First-principles data

When a Σ5(310) grain boundary in W with S in hole 1, in a 2-fold cell is calculated with r2SCAN (VASP, on a learned potential's structure, coarse mesh), the grain boundary segregation energy per defect is -3.38 eV.
When B hopping along NH(for O)-Si⁴⁺-O at a thick rough Si(001)/SiO2 interface, model C (around 34: Si-O-Si 150° and 149°) is calculated with PET-MAD (a learned potential), the E$_{final}$ − E$_{initial}$ for the jump is -1.25 eV and the energy barrier for the hop is 1.57 eV.
We ran the mean of r2SCAN and BEEF-vdW on an O adlayer on a monolayer W film on the Mo(110) substrate and found that its energy of adsorption of oxygen at 1/4 ML surface coverage is -4.09 eV, its differential adsorption energy of oxygen on going from 1/4 to 1/2 monolayer is -4.02 eV, its adsorption energy E$_{ads}$ of the O added between 1/2 and 1 ML is -3.52 eV, its ΔΦ at 1/4 ML is -0.08 eV, its ν$_⊥$(O) at 1/4 ML is 506 cm^-1 and its layer inversion energy for the two outermost layers under adsorbed oxygen is -0.12 eV per atom.
We ran PET-MAD (a learned potential) on an O-covered Pt monolayer on Pt/Ir(111) under a strain of +4% and found that its energy of adsorption of oxygen at 1/4 ML surface coverage is -2.05 eV, its differential adsorption energy of oxygen on going from 1/4 to 1/2 monolayer is -1.41 eV, its adsorption energy E$_{ads}$ of the O added between 1/2 and 1 ML is -0.29 eV and its ν$_⊥$(O) at 1/4 ML is 423 cm^-1.
We ran r2SCAN (VASP, on a learned potential's structure) on Si hopping along O-Si⁴⁺-O in amorphous SiO2, model A (around 79: Si-O-Si 137° and 138°) at -3.0% strain and found that its E$_{final}$ − E$_{initial}$ for the jump is -0.891 eV and its energy barrier for the hop is 0.458 eV.
When the Cu Σ7(111) twist GB is calculated with LDA (CP2K, on a learned potential's structure), the specific resistance γ$_R$ is 0.1006 fΩ m².
We ran MP2 (Psi4) on H$_3$Si–PH$_2$ bond insertion by AlF and found that its E$_{bind}$ of the complex is 8.95 kJ mol⁻¹, its insertion barrier ΔE‡ is 101.65 kJ mol⁻¹ and its Δ$_r$E is -83.57 kJ mol⁻¹.
We ran the mean of r2SCAN and BEEF-vdW on the O$_2$/Co(0001) system at 1/4 ML O precoverage and found that its O$_2$ dissociation barrier is 0.00 eV and its O$_2$ dissociative chemisorption energy is -3.14 eV.